Simulation summary

| Formula | Symmetry | Case | Theory | Result | experimental value |
|---|---|---|---|---|---|
| wurtzite AlN | P63mc | under +2.4% of biaxial strain in the (0001) plane | DFT-PBEsol | unit-cell parameter a 3.189 Å; unit cell dimension c 4.905 Å | unstrained AlN (wurtzite, P63mc): a = 3.112 Å (300 K) |
| FeNiB2 | P21/m | - | DFT-PBEsol | unit-cell parameter a 3.928 Å; cell parameter along the b axis 3.014 Å; unit cell dimension c 5.230 Å; mass density 7.304 g/cc; mean NN distance 1.948 Å; lattice angle β of the conventional cell 91.46 degrees | - |
| CuCl | - | thin film exposing the (110) face, about 9 Å thick | DFT-PBEsol | unit-cell parameter a 3.756 Å; cell parameter along the b axis 5.311 Å; mean NN distance 2.247 Å; vertical distance between the top and bottom atoms 7.849 Å | - |
| Mo3TiC2N2 | P-3m1 | - | DFT-PBEsol | unit-cell parameter a 2.876 Å; unit cell dimension c 11.18 Å | - |